First-principles data

crystal & space group & case & method & remark & result \\
\hline
amorphous In-Ga oxide (In:Ga = 1:1) & - & O atom (neighbours Ga at 1.98 Å (which has 5 O), In at 2.15 Å (6 O), In at 2.17 Å (6 O), In at 2.25 Å (5 O); 2.03 Å from the defect) at an O vacancy holding one H (charge +1; as H on metal; the missing O was bonded to 2 In and 2 Ga; nearest metals Ga at 1.6 Å, In at 2.2 Å, In at 2.3 Å, Ga at 2.6 Å and Ga at 3.6 Å) & HSE06 ΔSCF on r2SCAN geometries & not checked against measurements; a learned potential made the glass; without the cell's charged background, about 0.2 eV higher per unit of positive charge & core-level O 1s binding-energy shift (relative to its element's mean in the defect-free film) 0.02 eV \\
amorphous Al$_{2}$O$_{3}$ on an amorphous InGaZn$_{4}$O$_{7}$ substrate & - & O atom (bonded to 3 Zn at 1.84 to 2.28 Å and 1 In at 2.20 Å; 2.6 Å from the defect's centre; 2.8 Å into the amorphous InGaZn4O7 from the interface) at an O vacancy (charge +2; 2.2 Å into the amorphous InGaZn4O7 from the interface) in a stack & HSE06 ΔSCF & atoms' shifts narrowly missed their lab check; one small model of the interface & core-level O 1s binding-energy shift (relative to the same atom without the defect) 1.17 eV \\
HfO$_{2}$-on-SiO$_{2}$ dielectric stack on the (001) surface of silicon & - & O atom (bonded to 1 Si at 1.56 Å and 1 Hf at 2.01 Å with an angle of 126°; 5.9 Å from the defect's centre; 0.1 Å into the amorphous HfO2 from the SiO2/HfO2 interface nearest the channel's upper face) at an O vacancy (charge 0; 0.9 Å into the amorphous SiO2 from the SiO2/HfO2 interface nearest the channel's upper face) in a stack & r2SCAN ΔSCF on HSE06 geometries & atoms' shifts narrowly missed their lab check; one small model of the interface; includes a wider rearrangement of the stack; its carriers may lie in a trap of the stack's own; atoms move off their sites; a lower structure may be missing; includes this model's interface dipole & core-level O 1s binding-energy shift (relative to the mean line inside the amorphous SiO2 on the channel's upper face without the defect) -1.57 eV \\
non-crystalline In-Ga oxide of metal composition In:Ga = 1:5 & - & O atom (neighbours Ga at 1.83 Å (which has 4 O), Ga at 1.84 Å (4 O), Ga at 1.95 Å (5 O)), pristine, quenched model 7 & r2SCAN ΔSCF & not checked against measurements; a learned potential made the glass & core-level O 1s binding-energy shift (relative to its element's mean in the defect-free film) 0.46 eV \\
adsorbate-free Ta(110) & - & O atom (in CO; bonded to C, and to 3 Ta of the surface) of reacted CO2 (split into CO (on Ta) and O (on Ta)), adsorbed at a surface density of 0.81 × 10¹⁴ per cm² & r2SCAN ΔSCF on r2SCAN+rVV10 geometries & not checked against measurements; other products may be lower & core-level O 1s binding-energy shift (relative to O bonded to C in gaseous CO2, after adding the adsorbate-free surface's work function) -4.22 eV; initial-state part of the O 1s shift (relative to O bonded to C in gaseous CO2, after adding the adsorbate-free surface's work function) 0.76 eV; final-state (screening) part of the O 1s shift (relative to O bonded to C in gaseous CO2, after adding the adsorbate-free surface's work function) -4.98 eV \\
Al$_{2}$O$_{3}$/Al$_{0.25}$Ga$_{0.75}$N(0001) interface & - & O atom (bonded to 3 Al at 1.83 to 2.03 Å; 1.4 Å from the defect's centre; 2.4 Å into the amorphous Al2O3 from the interface at the N face (000-1) of Al0.25Ga0.75N) at an O vacancy (charge +2; 1.7 Å into the amorphous Al2O3 from the interface at the N face (000-1) of Al0.25Ga0.75N) in a stack & PBEsol ΔSCF on HSE06 geometries & atoms' shifts narrowly missed their lab check; one small model of the interface; the glass has partly ordered; includes a wider rearrangement of the stack & core-level O 1s binding-energy shift (relative to the mean line inside the amorphous Al2O3 without the defect) 1.18 eV; initial-state part of the O 1s shift (relative to the mean line inside the amorphous Al2O3 without the defect) 1.54 eV; final-state (screening) part of the O 1s shift (relative to the mean line inside the amorphous Al2O3 without the defect) -0.36 eV \\
amorphous In-Ga-Zn oxide (In:Ga:Zn = 2:1:3) & - & O atom (of a hydroxyl; neighbours Zn at 2.06 Å (which has 4 O), In at 2.17 Å (5 O), In at 2.50 Å (6 O); H at 0.985 Å; 0.98 Å from the defect) at two interstitial H from a split H2 (charge 0; as one H on metal and a hydroxyl; the metals nearest to either H are Zn at 1.7 Å, Zn at 1.8 Å, Zn at 2.2 Å, In at 2.6 Å and In at 2.8 Å) & HSE06 ΔSCF on r2SCAN geometries & a learned potential made the glass & core-level O 1s binding-energy shift (relative to its element's mean in the defect-free film) 1.55 eV \\
HfSiO$_{4}$ & No. 141 & pair made of a F-for-O substitution and a vacancy on the Hf sublattice, charge -1, atom: O with 1 O at 1.49 Å and 1 Si at 1.70 Å, 1.9 Å from the defect & PBEsol ΔSCF on r2SCAN geometries & such values missed their lab check; less sure, as charge may have moved towards the hole & core-level O 1s binding-energy shift (relative to the perfect crystal) 1.39 eV \\
unfunctionalized (0001) face of hexagonal La$_{2}$O$_{3}$ & - & O atom (bonded to H and C, and to 2 La of the surface) of intact adsorbed HCOOH, adsorbed at a surface density of 0.83 × 10¹⁴ per cm² & r2SCAN ΔSCF on r2SCAN+rVV10 geometries & not checked against measurements; at best metastable, as a reacted form is lower; a bond of the surface opens; a little less sure, as it converged slowly & core-level O 1s binding-energy shift (relative to O bonded to H and C in gaseous HCOOH) -3.76 eV; final-state (screening) part of the O 1s shift (relative to O bonded to H and C in gaseous HCOOH) -2.33 eV \\
amorphous In-Zn oxide (In:Zn = 1:5) & - & O atom (neighbours Zn at 1.97 Å (which has 4 O), Zn at 2.01 Å (4 O), Zn at 2.02 Å (3 O), Zn at 2.06 Å (5 O); 2.65 Å from the defect) at an O vacancy holding one H (charge -1; as H on metal; the missing O was bonded to 1 In and 3 Zn; nearest metals Zn at 1.8 Å, Zn at 2.0 Å, Zn at 2.2 Å, In at 2.7 Å and Zn at 3.0 Å) & HSE06 ΔSCF on r2SCAN geometries & not checked against measurements; a learned potential made the glass; it may ionize in a larger cell; metals trap two of the electrons, and in HSE06 such forms are almost never as stable as charge +1; includes a lasting rearrangement of the glass; without the cell's charged background, about 0.2 eV higher per unit of positive charge & core-level O 1s binding-energy shift (relative to its element's mean in the defect-free film) 0.07 eV \\
In-Ga-Zn oxide (amorphous, 10:1:1 metal atomic ratio) & - & O atom (neighbours Zn at 1.86 Å (which has 4 O), In at 2.08 Å (6 O), In at 2.14 Å (4 O); 2.7 Å from the defect) at an O vacancy (charge 0; the missing O was bonded to 2 In, 1 Ga and 1 Zn; nearest metals In at 1.4 Å, Ga at 1.7 Å, In at 2.5 Å, Zn at 2.6 Å and In at 3.5 Å) & LAK ΔSCF on r2SCAN geometries & not checked against measurements; a learned potential made the glass & core-level O 1s binding-energy shift (relative to its element's mean in the defect-free film) -0.49 eV \\
non-crystalline In-Ga oxide of metal composition In:Ga = 1:2 & - & O atom (neighbours Ga at 1.95 Å (which has 5 O), Ga at 1.99 Å (6 O), In at 2.13 Å (6 O), Ga at 2.34 Å (5 O); 2.4 Å from the defect) at interstitial H (charge -1; as H on metal; nearest metals Ga at 1.7 Å, Ga at 1.9 Å, In at 3.3 Å, Ga at 3.4 Å and Ga at 3.4 Å) & LAK ΔSCF on r2SCAN geometries & not checked against measurements; a learned potential made the glass; usually not the lowest form at this charge; without the cell's charged background, about 0.2 eV higher per unit of positive charge & core-level O 1s binding-energy shift (relative to its element's mean in the defect-free film) -0.93 eV \\
(111) surface of iridium with 25% of its fcc hollows occupied by oxygen in a 2×2 superstructure & - & O atom (bonded to W) of intact adsorbed WOCl4, adsorbed at a surface density of 0.98 × 10¹⁴ per cm² & r2SCAN ΔSCF on r2SCAN+rVV10 geometries & not checked against measurements; partly dissociated, with a bond stretched by over 18%; at best metastable, as a reacted form is lower; a bond of the surface opens & core-level O 1s binding-energy shift (relative to O bonded to W in gaseous WOCl4, after adding the adsorbate-free surface's work function) -3.32 eV; initial-state part of the O 1s shift (relative to O bonded to W in gaseous WOCl4, after adding the adsorbate-free surface's work function) -1.28 eV; final-state (screening) part of the O 1s shift (relative to O bonded to W in gaseous WOCl4, after adding the adsorbate-free surface's work function) -2.04 eV \\
a-InGaZnO$_{4}$ (cooling rate 270 K/ps) & - & O atom (neighbours Ga at 1.84 Å (which has 4 O), Zn at 1.99 Å (4 O), Zn at 2.04 Å (4 O); 1.84 Å from the defect) at an O vacancy with one H 4.0 Å away (charge +1; as H on metal; the missing O was bonded to 1 In and 2 Zn; the metals nearest to the vacant site are Zn at 1.8 Å, In at 2.2 Å, Zn at 2.3 Å, In at 2.8 Å and Ga at 3.1 Å) & r2SCAN ΔSCF & not checked against measurements; a learned potential made the glass; includes a lasting rearrangement of the glass; without the cell's charged background, about 0.2 eV higher per unit of positive charge & core-level O 1s binding-energy shift (relative to its element's mean in the defect-free film) 0.03 eV \\
amorphous Al$_{2}$O$_{3}$ on an amorphous InGaZnO$_{4}$ substrate & - & O atom (bonded to 1 H at 0.96 Å, 1 Ga at 2.17 Å, 1 Zn at 2.19 Å and 1 In at 2.28 Å; bonded to the added H; 1.0 Å into the amorphous InGaZnO4 from the interface) at an O vacancy with added H and F (charge +2; 0.1 Å into the amorphous Al2O3 from the interface) in a stack & PBEsol ΔSCF on HSE06 geometries & atoms' shifts narrowly missed their lab check; one small model of the interface; includes a wider rearrangement of the stack & core-level O 1s binding-energy shift (relative to the same atom without the defect) 2.19 eV; initial-state part of the O 1s shift (relative to the same atom without the defect) 1.57 eV; final-state (screening) part of the O 1s shift (relative to the same atom without the defect) 0.62 eV \\
adsorbate-free Co(0001) & - & O atom (in Cl3OW; bonded to W, and to Co of the surface) of reacted WOCl4 (split into Cl3OW (on Co) and Cl (on Co)), adsorbed at a surface density of 1.19 × 10¹⁴ per cm² & r2SCAN ΔSCF on r2SCAN+rVV10 geometries & not checked against measurements; other products may be lower & core-level O 1s binding-energy shift (relative to O bonded to W in gaseous WOCl4, after adding the adsorbate-free surface's work function) -3.66 eV; initial-state part of the O 1s shift (relative to O bonded to W in gaseous WOCl4, after adding the adsorbate-free surface's work function) -0.96 eV; final-state (screening) part of the O 1s shift (relative to O bonded to W in gaseous WOCl4, after adding the adsorbate-free surface's work function) -2.70 eV \\
HfO$_{2}$ on (001) silicon & - & O atom (bonded to 1 H at 0.96 Å and 2 Hf at 2.11 to 2.19 Å; bonded to the added H; 2.3 Å into the amorphous HfO2 from the interface) at an O vacancy with added 2 H (charge +2; 1.4 Å into the amorphous HfO2 from the interface) in a stack & r2SCAN ΔSCF on HSE06 geometries & atoms' shifts narrowly missed their lab check; one small model of the interface; the passivant doesn't stay bonded at the defect & core-level O 1s binding-energy shift (relative to the same atom without the defect) 2.63 eV \\
ZrSiO$_{4}$ & No. 141 & pair made of a F-for-O substitution and a vacancy on the Zr sublattice, charge -1, atom: O with 1 O at 1.49 Å and 1 Si at 1.70 Å, 1.9 Å from the defect & HSE06 ΔSCF on r2SCAN geometries & such values missed their lab check & core-level O 1s binding-energy shift (relative to the perfect crystal) 1.97 eV \\
bare monoclinic HfO2(001) & - & O atom (bonded to C, and to Hf of the surface) of intact adsorbed CO, coverage 0.95 per nm² & PBEsol ΔSCF on r2SCAN+rVV10 geometries & not checked against measurements; the surface is metastable, as it has a lower form; a bond of the surface opens & core-level O 1s binding-energy shift (relative to O bonded to C in gaseous CO) -4.69 eV \\
C-type Y$_{2}$O$_{3}$ & - & pair made of a Ge-for-Y substitution and a vacancy on the O sublattice, charge -3, on the Y site with 6 O at 2.25 to 2.33 Å, atom: O with 1 Ge at 1.94 Å and 3 Y at 2.20 to 2.30 Å, 1.9 Å from the defect & PBEsol ΔSCF on r2SCAN geometries & such values missed their lab check & core-level O 1s binding-energy shift (relative to the perfect crystal) -0.50 eV \\
In-Ga-Zn oxide (amorphous, 2:1:2 metal atomic ratio) & - & O atom (neighbours Ga at 1.88 Å (which has 4 O), In at 2.06 Å (4 O), In at 2.23 Å (6 O); 1.68 Å from the defect) at an O vacancy (charge +2; the missing O was bonded to 1 In, 1 Ga and 1 Zn; nearest metals Ga at 1.9 Å, Zn at 2.0 Å, In at 2.6 Å, Ga at 3.3 Å and Ga at 3.3 Å) & LAK ΔSCF on r2SCAN geometries & not checked against measurements; a learned potential made the glass; includes a lasting rearrangement of the glass; without the cell's charged background, about 0.2 eV higher per unit of positive charge & core-level O 1s binding-energy shift (relative to its element's mean in the defect-free film) 0.26 eV \\
In-Ga-Zn oxide (amorphous, 1:4:1 metal atomic ratio) & - & O atom (neighbours Ga at 1.87 Å (which has 4 O), Zn at 1.97 Å (4 O), Zn at 2.08 Å (4 O), Ga at 2.10 Å (5 O); 2.49 Å from the defect) at interstitial H (charge -1; as H on metal; nearest metals Ga at 1.7 Å, Zn at 1.8 Å, Ga at 2.8 Å, Ga at 3.0 Å and Ga at 3.1 Å) & r2SCAN ΔSCF & not checked against measurements; a learned potential made the glass; usually not the lowest form at this charge; without the cell's charged background, about 0.2 eV higher per unit of positive charge & core-level O 1s binding-energy shift (relative to its element's mean in the defect-free film) -0.19 eV \\
amorphous Ga-Zn oxide (Ga:Zn = 1:5) & - & O atom (neighbours Ga at 1.84 Å (which has 4 O), Ga at 1.88 Å (4 O), Ga at 1.97 Å (3 O); 3.52 Å from the defect) at an O vacancy (charge 0; the missing O was bonded to 1 Ga and 3 Zn; nearest metals Ga at 1.6 Å, Zn at 1.7 Å, Zn at 2.6 Å, Zn at 2.8 Å and Ga at 3.2 Å) & LAK ΔSCF on r2SCAN geometries & not checked against measurements; a learned potential made the glass & core-level O 1s binding-energy shift (relative to its element's mean in the defect-free film) 0.22 eV \\
amorphous Ga-Zn oxide (Ga:Zn = 1:1) & - & O atom (neighbours Ga at 1.94 Å (which has 4 O), Zn at 2.01 Å (4 O), Zn at 2.04 Å (4 O), Ga at 2.14 Å (4 O); 2.61 Å from the defect) at an O vacancy (charge 0; the missing O was bonded to 3 Ga; nearest metals Ga at 1.6 Å, Ga at 1.7 Å, Ga at 2.4 Å, Zn at 3.0 Å and Zn at 3.4 Å) & r2SCAN ΔSCF & not checked against measurements; a learned potential made the glass & core-level O 1s binding-energy shift (relative to its element's mean in the defect-free film) 0.43 eV \\
amorphous Al$_{2}$O$_{3}$ on an amorphous In$_{3}$GaZn$_{2}$O$_{8}$ substrate & - & O atom (bonded to 1 Zn at 1.88 Å, 1 Ga at 1.92 Å and 1 In at 2.05 Å; 1.7 Å from the defect's centre; 5.9 Å into the amorphous In3GaZn2O8 from the interface) at an O vacancy (charge +2; 6.8 Å into the amorphous In3GaZn2O8 from the interface) in a stack & PBEsol ΔSCF on HSE06 geometries & atoms' shifts narrowly missed their lab check; one small model of the interface; includes a wider rearrangement of the stack; an unsure alignment & core-level O 1s binding-energy shift (relative to the mean line inside the amorphous In3GaZn2O8 without the defect) 0.18 eV; initial-state part of the O 1s shift (relative to the mean line inside the amorphous In3GaZn2O8 without the defect) 0.11 eV; final-state (screening) part of the O 1s shift (relative to the mean line inside the amorphous In3GaZn2O8 without the defect) 0.07 eV \\
amorphous Ga-Zn oxide (Ga:Zn = 2:1) & - & O atom (neighbours Zn at 1.87 Å (which has 4 O), Ga at 1.88 Å (5 O), Zn at 1.95 Å (4 O)), defect-free, quenched sample 8 & HSE06 ΔSCF on r2SCAN geometries & not checked against measurements; a learned potential made the glass & core-level O 1s binding-energy shift (relative to its element's mean in the defect-free film) -0.80 eV \\
Al$_{2}$O$_{3}$/GaN(0001) interface & - & O atom (bonded to 1 H at 0.97 Å and 2 Al at 1.81 to 2.01 Å; bonded to the added H; 2.9 Å into the amorphous Al2O3 from the interface at the Ga face (0001) of GaN) at interstitial H (charge +1; 2.6 Å into the amorphous Al2O3 from the interface at the Ga face (0001) of GaN) in a stack & HSE06 ΔSCF & atoms' shifts narrowly missed their lab check; one small model of the interface; the glass has partly ordered & core-level O 1s binding-energy shift (relative to the same atom without the defect) 2.59 eV \\
Al2O3 on Si(001) & - & O atom (bonded to 3 Al at 1.79 to 1.93 Å; 2.5 Å from the defect's centre; 4.6 Å into the amorphous Al2O3 from the interface) at an O vacancy (charge 0; 4.3 Å into the amorphous Al2O3 from the interface) in a stack & HSE06 ΔSCF & atoms' shifts narrowly missed their lab check; one small model of the interface & core-level O 1s binding-energy shift (relative to the same atom without the defect) 0.07 eV \\
TiSi$_{2}$(001) (Strukturbericht C54, clean surface) & - & O atom (bonded to C and Si; one of 2 alike) of intact adsorbed Si(OEt)4, adsorbed at a surface density of 0.64 × 10¹⁴ per cm² & RPBE ΔSCF on r2SCAN+rVV10 geometries & not checked against measurements; the thin slab distorts; the surface is metastable, as it has a lower form & core-level O 1s binding-energy shift (relative to O bonded to C and Si in gaseous Si(OEt)4, after adding the adsorbate-free surface's work function) -1.80 eV \\
In$_{2}$O$_{3}$ in the amorphous state & - & O atom (neighbours In at 2.08 Å (which has 5 O), In at 2.18 Å (5 O), In at 2.19 Å (5 O), In at 2.27 Å (5 O); 2.58 Å from the defect) at an O vacancy holding one H (charge +1; as H on metal; the missing O was bonded to 4 In; nearest metals In at 1.9 Å, In at 2.2 Å, In at 2.2 Å, In at 2.7 Å and In at 3.4 Å) & HSE06 ΔSCF on r2SCAN geometries & not checked against measurements; a learned potential made the glass; without the cell's charged background, about 0.2 eV higher per unit of positive charge & core-level O 1s binding-energy shift (relative to its element's mean in the defect-free film) 0.76 eV \\
orthorhombic Hf$_{0.5}$Zr$_{0.5}$O$_{2}$ slab between the (111) surfaces of two TiN electrodes & - & added O atom (bonded to 4 Ti at 1.90 to 2.01 Å; 2.6 Å into the electrode from the electrode's outer plane that the polarization points towards) at interstitial O (2.6 Å into the electrode from the electrode's outer plane that the polarization points towards) in a stack & PBEsol ΔSCF on r2SCAN geometries & atoms' shifts narrowly missed their lab check; one small model of the interface; a lower structure may be missing; the stack's own moments are left out; the shift's zero is unsure by a few tenths of an eV; includes this model's interface dipole & core-level O 1s binding-energy shift (relative to the mean line 3 to 5.5 Å from the metal in the orthorhombic Hf0.5Zr0.5O2 without the defect) -1.09 eV; initial-state part of the O 1s shift (relative to the mean line 3 to 5.5 Å from the metal in the orthorhombic Hf0.5Zr0.5O2 without the defect) -0.48 eV; final-state (screening) part of the O 1s shift (relative to the mean line 3 to 5.5 Å from the metal in the orthorhombic Hf0.5Zr0.5O2 without the defect) -0.61 eV \\
In-Ga-Zn oxide (amorphous, 1:1:2 metal atomic ratio) & - & O atom (of a hydroxyl; neighbours Zn at 2.10 Å (which has 4 O), Zn at 2.13 Å (4 O), In at 2.19 Å (5 O); H at 0.989 Å; 0.99 Å from the defect) at interstitial H (charge -1; as a hydroxyl; nearest metals Zn at 2.5 Å, Zn at 2.6 Å, Ga at 2.7 Å, In at 2.9 Å and Zn at 3.0 Å) & LAK ΔSCF on r2SCAN geometries & a learned potential made the glass; metals trap two of the electrons, and in HSE06 such forms are almost never as stable as charge +1; includes a lasting rearrangement of the glass; without the cell's charged background, about 0.2 eV higher per unit of positive charge & core-level O 1s binding-energy shift (relative to its element's mean in the defect-free film) 1.11 eV \\